First-principles data

1. hydroxylated α-cristobalite SiO2(101) (4.9 OH/nm², single silanols), etch step (*O)ZrF3 + HF(g) → *OH + ZrF4(g) (HF breaking the last Zr-O back bond; once the site has reacted with 2 HF; Zr in place of the reacting Si atom; the site also has a dative bond to *OH), A_cell = 1.63 nm²: transition-state theory on rev-vdW-DF2//r2SCAN+rVV10 (remark: r2SCAN+rVV10 missed its lab check on barriers; the products lie above the transition state; the saddle may be that of another motion) log10 of the reaction rate per free site in s⁻¹ from the gas phase at 1 Torr and 25 °C -1.7, log10 of the reaction rate per free site in s⁻¹ from the gas phase at 1 Torr and 250 °C -0.2, log10 of the reaction rate per free site in s⁻¹ from the gas phase at 1 Torr and 600 °C 0.7, decadic logarithm of the barrier-crossing rate constant in s⁻¹ from the adsorbed state at 25 °C -0.3, decadic logarithm of the barrier-crossing rate constant in s⁻¹ from the adsorbed state at 250 °C 4.9, decadic logarithm of the barrier-crossing rate constant in s⁻¹ from the adsorbed state at 600 °C 7.6
2. bare Ge(111)-(2×2) surface with adatoms, reaction Si3H8(g) → Si2H5* + SiH3* (dissociative adsorption; Si2H5 goes to the Ge rest atom and SiH3 to the Ge adatom) at an adatom and the nearest rest atom (bare Ge and bare Ge), in-plane supercell area 1.66 nm²: transition-state theory on RPBE//r2SCAN+rVV10 (remark: r2SCAN+rVV10 missed its lab check on barriers) log10 of the reaction rate per free site in s⁻¹ from the gas at 1 Torr and 300 °C -9.6, log10 of the reaction rate per free site in s⁻¹ from the gas at 1 Torr and 400 °C -8.0, log10 of the reaction rate per free site in s⁻¹ from the gas at 1 Torr and 500 °C -6.9
3. Si(111), with one H on each top Si atom, etch step Br2(g) → Br (on a further Si) + Br (on a further Si), with the surface's Si-Si parted, and Si-H formed (the first reaction of Br2 near the Ge-Si back bond of (*Si)GeBr3), 1.15 nm² cell: transition-state theory on r2SCAN+rVV10 (remark: this method missed its lab check on barriers; another bond may react more easily) log10 of the reaction rate per free site in s⁻¹ from the gas phase at 1 Torr and 25 °C -6.1, log10 of the reaction rate per free site in s⁻¹ from the gas phase at 1 Torr and 250 °C -2.7, log10 of the reaction rate per free site in s⁻¹ from the gas phase at 1 Torr and 600 °C -0.8, decadic logarithm of the barrier-crossing rate constant in s⁻¹ from the adsorbed state at 25 °C -1.7, decadic logarithm of the barrier-crossing rate constant in s⁻¹ from the adsorbed state at 250 °C 4.1, decadic logarithm of the barrier-crossing rate constant in s⁻¹ from the adsorbed state at 600 °C 7.2
4. hydroxylated α-Al2O3(0001), with 15.3 bridging OH per nm², reaction O-AlMeCl* + H2O2 → O-AlCl(OMe)* + H2O (oxidant's insertion; following O-H* + AlMe2Cl → O-AlMeCl* + CH4; the grafted Al is bonded to one O and two OH of the surface), A_cell = 1.37 nm²: transition-state theory on HSE06-D3(BJ)//r2SCAN+rVV10 (remark: not checked against measurements; a structure isn't fully relaxed) log10 of the reaction rate per free site (s⁻¹) from the gas phase at 1 Torr and 100 °C -3.3, log10 of the reaction rate per free site (s⁻¹) from the gas phase at 1 Torr and 200 °C -2.5, log10 of the reaction rate per free site (s⁻¹) from the gas phase at 1 Torr and 300 °C -2.0, log10 of the reaction rate per free site (s⁻¹) from the gas phase at 1 Torr and 400 °C -1.5, decadic logarithm of the unimolecular rate constant (s⁻¹) for reaction of the adsorbed complex at 100 °C 0.3, decadic logarithm of the unimolecular rate constant (s⁻¹) for reaction of the adsorbed complex at 200 °C 2.9
5. β-Si3N4(0001) with a mixed termination of 6.0 NH and 6.0 F per nm², etch step (*N)2(*NH)SiF + FNO(g) → (*N)2SiF2 + *NH(NO) (FNO breaking the Si-N back bond (to *NH)), A_cell = 1.50 nm²: transition-state theory on rev-vdW-DF2//r2SCAN+rVV10 (remark: r2SCAN+rVV10 missed its lab check on barriers; a lower path may exist) log10 of the reaction rate per free site in s⁻¹ from the gas phase at 1 Torr and 25 °C -17.2, log10 of the reaction rate per free site in s⁻¹ from the gas phase at 1 Torr and 250 °C -9.7, log10 of the reaction rate per free site in s⁻¹ from the gas phase at 1 Torr and 600 °C -5.6, decadic logarithm of the barrier-crossing rate constant in s⁻¹ from the adsorbed state at 25 °C -11.2, decadic logarithm of the barrier-crossing rate constant in s⁻¹ from the adsorbed state at 250 °C -2.0, decadic logarithm of the barrier-crossing rate constant in s⁻¹ from the adsorbed state at 600 °C 2.8